Computed values

We ran ωB97M-V//PBE0-D3(BJ) on the gas-phase reaction ZnH(NiPr2) → ZnH2 + iPrN=CMe2 (remark: not checked against measurements) and found that its activation enthalpy at 298 K (one step) is 159.4 kJ/mol, its Gibbs energy of activation at 298 K and 1 bar (one step) is 161 kJ/mol, its Gibbs energy of activation at 500 K and 1 bar (one step) is 161 kJ/mol and its Gibbs energy of activation at 700 K and 1 bar (one step) is 160 kJ/mol.
When an N atom (in C6H18N3Sn; bonded to 2 C and Sn, and to Zn of the surface; one of 2 alike) of the adsorbed product of the step O-H* + Sn(NMe2)4 → O-Sn(NMe2)3* + HNMe2 on hydroxylated wurtzite ZnO(0001), with 5.6 bridging OH per nm² (coverage 0.92 per nm²) is calculated with r²SCAN ΔSCF on r²SCAN+rVV10 geometries (remark: its lab check passed, but had no case like this; the slab has an unscreened polarization field; the slab's own field lowers the top's lines by roughly 0.2 eV against the substrate's; the product may have lower forms), the core-level N 1s binding energy (from the vacuum level of the adsorbate-free surface, calibrated to one measured line) is 401.11 eV.